First-principles data

amorphous Al69Hf31 oxynitride with 20% N by r2SCAN+rVV10 (remark: a learned potential made the glass) -> site-averaged Al Born charge 2.83 e, site-averaged Hf Born charge 4.52 e, site-averaged N Born charge -2.53 e, site-averaged O Born charge -2.15 e